Computed values

Within r2SCAN+rVV10 with PBEsol's Born charges and ε∞, TiO$_{2}$:Y (rutile, 2 Y_Ti + 1 V_O in 8 f.u.) (SnO$_{2}$-clamped (101) epitaxial film, most stable arrangement identified, space group P1, ideal rutile axis convention, fixed-strain monodomain values at 0 K) (remark: this method missed its lab check; undoped rutile TiO2 comes out much too soft) is found to have a ⟨ε$_{s}$⟩ of 34.8, an out-of-plane ε(0) of 39.7, a zero-frequency relative permittivity along a of 30.1, a static permittivity ε$_{b}$ of 30.1 and a static dielectric constant along c of 44.3. The reaction SiMe3(NMe2) → C5H14NSi* + H* (by C-H scission; SiMe3(NMe2) = (dimethylamino)trimethylsilane) on bare ruthenium(10$\bar{1}$0) (0.92 nm² supercell, gas pressure 10 Pa) was studied in transition-state theory on r2SCAN+rVV10 (remark: this method missed its lab check on sticking probabilities; assumes that the H is carried off; r2SCAN+rVV10's magnetism here may be an artefact), where its log10 of the site-normalized net reaction rate in s⁻¹ at 150 °C, with competing channels neglected equals 4.4, its log10 of the site-normalized net reaction rate in s⁻¹ at 250 °C, with competing channels neglected equals 4.3, its log10 of the site-normalized net reaction rate in s⁻¹ at 350 °C, with competing channels neglected equals 4.3 and its log10 of the site-normalized net reaction rate in s⁻¹ at 450 °C, with competing channels neglected equals 4.3. An O atom (bonded to 2 In and 2 Zn at 2.01 to 2.18 Å) in amorphous indium gallium zinc oxide with an atomic ratio of In:Ga:Zn = 1:1:4 (undefected host, quenched structure no. 2) was studied in HSE06 on r2SCAN geometries (remark: such values missed their lab check; a learned potential made the glass), where its ¹⁷O quadrupolar coupling constant C_Q equals -2.97 MHz. An O atom (bonded to 1 In and 2 Zn; 3.85 Å from the defect) at interstitial H (charge -1; as H on metal; nearest metals Zn at 1.6 Å, Ga at 2.4 Å, Ga at 2.6 Å, Zn at 3.3 Å and Zn at 3.4 Å) in a-InGaZnO$_{4}$ obtained at a quenching rate of 270 K ps⁻¹ was studied in r2SCAN meta-GGA (remark: such values missed their lab check; a learned potential made the glass; usually not the lowest form at this charge; includes a lasting rearrangement of the glass), where its ¹⁷O quadrupolar coupling constant C_Q equals 4.52 MHz and its quadrupolar asymmetry equals 0.50. Within optB86b-vdW on r2SCAN geometries, In diffusing by the vacancy mechanism in TiSi$_{2}$ (space group #70) (at a Si lattice site with a paired Si vacancy, cell axes ordered a < b < c, rich limits bounded by the pure elements or by spontaneously forming vacancies, no competing compounds included) (remark: the same calculation in r2SCAN missed its lab check; diffusion in real samples may be far faster) is found to have a diffusion activation energy at the equilibrium vacancy concentration under Ti-rich conditions of 2.13 eV and a diffusion activation energy at the equilibrium vacancy concentration under Si-rich conditions of 2.96 eV. Within r2SCAN+rVV10, a Cl atom (in Cl3Hf; bonded to Hf; one of 3 alike) of reacted HfCl4 (split into Cl3FHf (with F from the slab, on F) and Cl (on Si)) on F–Si(111) (one Si–F bond per top-layer atom) (surface coverage 0.87 nm⁻²) (remark: an idealized termination; other products may be lower) is found to have an interatomic distance between bonded Cl and Hf atoms of 2.31 Å and a vertical distance above the highest heavy atom of the adsorbate-free surface of 2.5 Å. Within optB88-vdW//rev-vdW-DF2, the reaction Ti(CH3)Cl3(g) + 2 [AlI3]2(g) + 13/2 H2(g) → TiAl(s) + 3 AlCl(g) + CH4(g) + 12 HI(g) (remark: this method missed its lab check, putting depositions too far uphill) is found to have a reaction energy without zero-point or thermal corrections of 16.82 eV, a reaction Gibbs energy at 200 °C with all gaseous species at partial pressures of 1 bar of 11.76 eV, a reaction Gibbs energy at 300 °C with all gaseous species at partial pressures of 1 bar of 10.79 eV and a reaction Gibbs energy at 400 °C with all gaseous species at partial pressures of 1 bar of 9.85 eV. Within DD-PBE0 on r2SCAN geometries, K interstitial in a-Al$_{3}$O$_{3}$N (in charge state +1, mean value across supercells) (remark: not checked against measurements; a learned potential made the glass; a lower path may be missing) is found to have an E$_{m}$ for migration 10 Å away from the lowest-energy site of 3.70 eV. an adlayer of Me-amd on Si-terminated NiSi2(111) (1.54 nm² cell, Me-amd: N,N'-dimethylacetamidinate) was studied in rev-vdW-DF2 (remark: at best metastable in rev-vdW-DF2; a forced packing, past saturation), where its work function at an adsorbate density of 4.6 nm⁻² equals 2.21 eV and its average net Bader charge on each adsorbate at 4.6 nm^-2 equals -0.89 e. Within PBEsol on rescaled r2SCAN geometries, an additional H atom in a-Mo$_{2}$C (one simulation box, energy maximum along the lowest-barrier percolating route, surrounded by Mo at 1.74, 1.77 and 1.77 Å, before zero-point correction) (remark: not checked against measurements; for H in metallic glasses such barriers are mostly above the measured ones; a learned potential made the glass) is found to have an activation energy for permeation per atom relative to H$_{2}$ gas of 0.47 eV and an activation energy for diffusion of 0.85 eV. HfCl4 adsorbed on a full inhibitor layer of benzenethiol (bound by PhSH + OH* → C6H5S* + H2O; 4.2 per nm²), less one molecule per cell, on amorphous HfO2 with 6.7 OH per nm² (1.19 nm² cell) was studied in transition-state theory on optB88-vdW//r2SCAN+rVV10 (remark: not checked against measurements; one patch of a glass that a learned potential made; with estimated vibrations), where its Arrhenius parameter E$_{a}$ of molecular desorption at 250 °C equals 1.16 eV, its log10[k$_{des}$,mol (s⁻¹)] at 150 °C equals 4.8, its log10[k$_{des}$,mol (s⁻¹)] at 250 °C equals 7.4 and its log10[k$_{des}$,mol (s⁻¹)] at 350 °C equals 9.2. Within DFT-LDA, (C, O)-codoped wurtzite Al$_{0.75}$Sc$_{0.25}$N (4.17% and 4.17% of anion sites, respectively) (cell and ions relaxed to zero stress, single Al$_{36}$Sc$_{12}$C$_{2}$N$_{44}$O$_{2}$ SQS cell) is found to have a clamped static relative permittivity perpendicular to the c axis of 9.50 and a static dielectric constant along c at fixed strain of 14.96. the aqueous cleavage of the Si-Si bond of SiH(SiH3)2-SiH3 (a cluster model of silicon) by HO2⁻ (keeping its O-O bond) (3 further explicit waters, etchant at 1 mol/L, associative path) was studied in r2SCAN-D4/SMD//B3LYP-D4 (remark: this method missed its lab check), where its ΔG‡ at 25 °C (maximum rise in G from the reactants or any prior minimum) equals 76.2 kJ mol⁻¹ and its log10(k$_{Eyring}$/s⁻¹) per bond at 25 °C with 1 mol/L etchant equals -0.5. Within RPBE//r2SCAN+rVV10, the reaction C2H2(g) → C2H2* (addition to dangling bonds; one C atom bonds to each site) at neighbouring atoms of two dimers in one row (bare Ge and bare Ge) on clean Si(001)-2×1 (2.36 nm² cell) (remark: r2SCAN+rVV10 missed its lab check on barriers; a state with two lone dangling bonds may have a lower, spin-polarized form) is found to have a surface reaction barrier from the adsorbed reactant, E$_{act}$ of 0.20 eV, a saddle-point energy relative to the separated reactants of 0.14 eV and a ΔE‡_rev of 1.23 eV. A Zn atom (neighbours O at 1.92, 1.95, 2.06 and 2.07 Å; H at 1.90 Å; nearest metal Zn at 3.04 Å; 1.9 Å from the defect) at interstitial H (charge 0; as H on metal; nearest metals Zn at 1.8 Å, Zn at 1.9 Å, In at 2.0 Å, Zn at 2.4 Å and Ga at 3.2 Å) in amorphous indium gallium zinc oxide with an atomic ratio of In:Ga:Zn = 2:1:1 was studied in HSE06 on r2SCAN geometries (remark: a learned potential made the glass; this form is never the stable one in HSE06), where its atomic s spin population ρ$_{s}$ in the PAW sphere equals -0.005 electrons, its p-projected spin density integrated over the atomic PAW sphere equals -0.003 electrons and its on-site d spin population (PAW sphere) equals 0.030 electrons. the gas-phase dissociative ionization e⁻ + SiCl2(NMe2)2 → SiCl2(NMe2)⁺ + NMe2 + 2 e⁻ was studied in B2GP-PLYP-D3(BJ)//ωB97X-D3(BJ) (remark: not checked against measurements), where its 0 K thermochemical threshold energy equals 10.76 eV. Within r2SCAN meta-GGA, a Ga atom (neighbours O at 1.81, 1.83 and 1.91 Å; H at 1.59 Å; nearest metal Zn at 2.87 Å; 1.59 Å from the defect) at an O vacancy holding one H (charge +1; as H on metal; the missing O was bonded to 2 Ga and 1 Zn; nearest metals Ga at 1.7 Å, Zn at 1.8 Å, Ga at 3.0 Å, Zn at 3.5 Å and Zn at 3.5 Å) in a-Ga-Zn-O (cation ratio Ga:Zn = 1:5) (remark: not checked against measurements; a learned potential made the glass; includes a lasting rearrangement of the glass; without the cell's charged background, about 0.2 eV higher per unit of positive charge; with the core hole its sign may differ) is found to have a Ga 1s binding energy shift in the initial-state approximation, relative to the Ga mean in the pristine film of 0.28 eV and an initial-state chemical shift of the Ga 1s XPS binding energy from the same atom's defect-free value of 0.28 eV. Within r2SCAN+rVV10//rev-vdW-DF2, NiAl(110) slab with Al/Ni termination and a NH adsorbate layer (slab cell with a surface area of 0.94 nm²) (remark: not checked against measurements; the surface itself rearranges; at best metastable in rev-vdW-DF2) is found to have an E$_{form}$ per adsorbate (mean, 13.8 nm⁻², reference states NH$_{3}$(g), H$_{2}$(g)) of 0.01 eV. Within DFT (PBEsol), vacancies created by randomly removing Ru atoms in Ru$_{2}$Al$_{3}$ (space group #139) (12.0 defects per 100 lattice sites, i.e. 30% of the Ru sublattice) is found to have a N(E$_{F}$) of 0.35 states/(eV atom). An Al dopant on a Si site (Al$_{\mathrm{Si}}$) in 4H-SiC (4H polytype, charge 0, spin 1/2, on the hexagonal site of Si, about C1 symmetry, nucleus: Si with 4 C at 1.86 to 1.90 Å, 1.86 Å from the atom with the most spin) was studied in r2SCAN on HSE06 geometries (remark: the cell is far too small for this state; sensitive to the k-mesh; rough, as it's sensitive to the k-mesh; the isotropic part lacks core polarization), where its A$_{iso}$(²⁹Si) equals 10.1 MHz and its anisotropic part b of the silicon-29 hyperfine interaction (where A∥ = a + 2b) equals -1.11 MHz. the aqueous reaction HF + SiF3(OSiF3) → SiF4 + SiF3(OH) (undissociated molecules at 1 mol/L in pure water, no explicit solvent) was studied in r2SCAN-D4/SMD//B3LYP-D4 (remark: checked against only a few measurements; the continuum hydrates HF too weakly), where its Gibbs free energy change for the reaction at 25 °C equals -29.6 kJ mol⁻¹. Within HSEsol, Ta on Ga's site in wurtzite GaN (space group P63mc) (in its lowest form at each charge) (remark: not checked against measurements) is found to have a (2+/+) level relative to the valence band maximum of 2.93 eV, a shift per unit pressure of the (+2/+1) defect level measured from the valence band edge, E$_{T}$ − E$_{V}$ of -4 meV/GPa and a pressure coefficient of the (+2/+1) transition level relative to the conduction band, as depth below the CBM of 41 meV/GPa. An O atom (bonded to 2 In and 1 Zn; 3.30 Å from the defect) at interstitial H (charge +1; as a hydroxyl; nearest metals In at 2.6 Å, Zn at 2.6 Å, In at 2.6 Å, In at 2.6 Å and In at 2.7 Å) in amorphous indium gallium zinc oxide with an atomic ratio of In:Ga:Zn = 5:1:3 was studied in HSE06 on r2SCAN geometries (remark: such values missed their lab check; a learned potential made the glass), where its ¹⁷O quadrupolar coupling constant C_Q equals 4.29 MHz. A Ga atom (neighbours O at 1.84, 1.86, 1.94 and 1.96 Å; nearest metal In at 2.99 Å; 2.01 Å from the defect) at an O vacancy (charge +1; the missing O was bonded to 1 In and 2 Ga; nearest metals Ga at 1.8 Å, Ga at 2.0 Å, In at 2.3 Å, Ga at 3.4 Å and Zn at 3.6 Å) in amorphous indium gallium zinc oxide with an atomic ratio of In:Ga:Zn = 2:3:1 was studied in LAK on r2SCAN geometries (remark: a learned potential made the glass; this form is never the stable one in HSE06), where its atomic s spin population ρ$_{s}$ in the PAW sphere equals 0.009 electrons, its p-projected spin density integrated over the atomic PAW sphere equals 0.013 electrons and its on-site d spin population (PAW sphere) equals 0.009 electrons.